DFT results

## NbZn₂In in P4/mmm
r2SCAN results
volume: 16.7 Å^3/atom

## Li₂Ba₃Cd₂As₄ in P3̄m1
r2SCAN+rVV10 results
E_hull: 28 meV atom⁻¹
atomization energy per atom: 3.27 eV atom⁻¹
volumetric mass density: 5.31 g/cm3

## C₁₃H₁₀ClNO₃S in P1̄
r2SCAN+rVV10 results
density-of-states mass of conduction electrons: 9.2 m_e
conduction band effective density of states N_c at 300 K: 6.9e+20 cm^-3
splitting between the lowest and second-lowest conduction bands: 0.01 eV
valence-band hole effective mass: 18 m_e
hole density-of-states effective mass: 11 m_e
effective density of states in the valence band at 300 K: 9.6e+20 cm^-3

## ordered Sr₂MgW₀.₄Mo₀.₆O₆ in C2/m
r2SCAN results
density-of-states mass of conduction electrons: 1.7 m_e
conduction band effective density of states N_c at 300 K: 5.6e+19 cm^-3
splitting between the lowest and second-lowest conduction bands: 0.05 eV
valence-band hole effective mass: 2.3 m_e
hole density-of-states effective mass: 7.5 m_e
effective density of states in the valence band at 300 K: 5.2e+20 cm^-3